First-principles data

Task: estimate the N12 result for Al₂CuZr₂ (space group P4/mbm) (fixed Zr₂AuAl₂ cell).
Answer: density of states within about 0.2 eV of the Fermi level 0.510 states/eV per atom

Task: estimate the DFT-HSE06 result for InPd₃ (space group Pm-3m).
Answer: density of states within about 0.2 eV of the Fermi level 0.449 states/eV per atom

Q: What does DFT (LDA) give for SnVS₂Se₂ (space group Pm) (at a pressure of 6 GPa)?
A: The density of states within about 0.2 eV of the Fermi level is 0.543 states/eV per atom, the spin polarisation near the Fermi level is 42.60 % and the largest spin moment on one atom is 0.715 μB.

Q: What does DFT-PBEsol give for In₂N (space group P6₃mc)?
A: The density of states within about 0.2 eV of the Fermi level is 0.233 states/eV per atom.

Q: What does DFT-r2SCAN give for RhRu₂ (space group R32)?
A: The density of states within about 0.2 eV of the Fermi level is 0.829 states/eV per atom, the Drude plasma energy (mean over directions) is 6.406 eV, the Drude plasma energy (in the basal plane) is 6.236 eV, the Drude plasma energy (along c) is 6.735 eV, the resistivity times mean free path, ρλ (mean over directions) is 6.871 10⁻¹⁶ Ω m² and the resistivity times mean free path, ρλ (in the basal plane) is 7.441 10⁻¹⁶ Ω m².

Q: What does WC give for InScLaMg (space group F-43m)?
A: The density of states within about 0.2 eV of the Fermi level is 0.838 states/eV per atom and the mean Fermi velocity is 2.560 10⁵ m/s.

Q: What does PBEsol+SOC give for Cu₃Ti₂Hf (space group P-3m1) (fixed HfTi₂Zn₃ cell)?
A: The density of states within about 0.2 eV of the Fermi level is 0.891 states/eV per atom, the largest spin moment on one atom is 0.743 μB and the largest orbital moment on one atom, in size is 0.017 μB.

Task: estimate the optB88-vdW result for Cu₂TaAg (space group P-6m2).
Answer: density of states within about 0.2 eV of the Fermi level 0.531 states/eV per atom and mean Fermi velocity 5.505 10⁵ m/s